optB86b-vdW on r2SCAN geometries run on IrO2 [P42/mnm], dissolved Zn, rich limits set by the pure elements or spontaneous vacancies, ignoring other compounds (remark: the same calculation in r2SCAN missed its lab check; this route is in doubt) finished: equilibrium activation energy Q for diffusion via Ir vacancies in the Ir-rich limit, measured from its lowest-energy site = 7.10 eV, equilibrium Ea for Ir-vacancy-assisted diffusion from the ground-state site, O-rich = 4.26 eV